{"compound": "orthorhombic I4Sb", "space_group": "Imma, No. 74", "method": "PBE+D3(BJ)", "volume [Å³ per atom]": 38}
{"compound": "trigonal SeTeZr", "space_group": "P3m1, No. 156", "method": "LDA (VWN)", "density of states within about 0.2 eV of the Fermi level [states/eV per atom]": 0.243, "mean Fermi velocity [10⁵ m/s]": 3.981}
{"compound": "orthorhombic MoW", "space_group": "Cmmm, No. 65", "system": "at 6 GPa", "method": "DFT-PBE", "density of states within about 0.2 eV of the Fermi level [states/eV per atom]": 0.526, "mean Fermi velocity [10⁵ m/s]": 8.103}
{"compound": "monoclinic LuO7ScSi2", "space_group": "C2, No. 5", "system": "-0.75% uniaxial strain along [100]", "method": "SevenNet-l3i5 (machine-learned potential)", "energy relative to the unstrained cell [meV/atom]": 0.485, "uniaxial stress, positive in tension [GPa]": -1.665}
{"compound": "LaTe6Y", "system": "sheet", "method": "DFT-PBE", "density of states within about 0.2 eV of the Fermi level [states/eV per atom]": 0.228}
{"compound": "rhombohedral HgS2Zn", "space_group": "R3m, No. 160", "system": "on the lattice of HgZnSe2", "method": "DFT (LDA)", "remark": "without LO-TO splitting", "highest zone-center phonon frequency [cm⁻¹]": 270}
{"compound": "rhombohedral N3P2Y5", "space_group": "R-3m, No. 166", "method": "LAK", "density of states within about 0.2 eV of the Fermi level [states/eV per atom]": 0.105}
{"compound": "orthorhombic NbP2Ta", "space_group": "Pmm2, No. 25", "system": "-0.5% uniaxial strain along [100]", "method": "DFT (LDA)", "density of states within about 0.2 eV of the Fermi level [states/eV per atom]": 0.183, "energy relative to the unstrained cell [meV/atom]": 0.292, "uniaxial stress, positive in tension [GPa]": -1.153}
{"compound": "tetragonal Ca2O6SnTi", "space_group": "P4/mmm, No. 123", "method": "WC", "calculated smallest direct gap [eV]": 3.084}
{"compound": "orthorhombic ClOTi", "space_group": "Pmmn, No. 59", "system": "-3% biaxial strain in the (001) plane", "method": "rVV10", "density of states within about 0.2 eV of the Fermi level [states/eV per atom]": 0.611, "mean in-plane stress, positive in tension [GPa]": -5.050}
{"compound": "tetragonal CdMn2Zn", "space_group": "P4/mmm, No. 123", "method": "revTPSS", "calculated band gap [eV]": 0.0}
{"compound": "trigonal MoN2Ti", "space_group": "P-3m1, No. 164", "system": "at 15 GPa", "method": "DFT-PBEsol", "volume [Å³ per atom]": 9}
{"compound": "hexagonal Co3Ni", "space_group": "P-6m2, No. 187", "method": "DFT-r2SCAN", "remark": "doubtful: it includes the strain energy of another functional's geometry", "energy relative to the P2/m structure [meV/atom]": 1.36}
{"compound": "trigonal Mo4S5Se3", "space_group": "P3m1, No. 156", "method": "DFT (LDA)", "remark": "doubtful: it includes the strain energy of another functional's geometry", "formation energy [eV per atom]": -1.0}
{"compound": "orthorhombic AlN2Sc", "space_group": "Pna2_1, No. 33", "method": "PET-MAD-S 1.6+D3(BJ) (machine-learned potential)", "formation energy [eV per atom]": -1.8}
{"compound": "tetrataenite (FeNi)", "system": "+3% uniaxial strain along [001], other dimensions held", "method": "revPBE", "density of states within about 0.2 eV of the Fermi level [states/eV per atom]": 0.684, "mean Fermi velocity [10⁵ m/s]": 4.508, "spin polarisation near the Fermi level [%]": -51.13, "largest spin moment on one atom [μB]": 2.733, "energy relative to the unstrained cell [meV/atom]": 10.08, "uniaxial stress, positive in tension [GPa]": 7.095, "observed": "unstrained Fe0.5Ni0.5 (alloy, Fm-3m): ordered moment = 2.54 μB (single crystal, for Fe, 300 K, disordered, neutron scattering)"}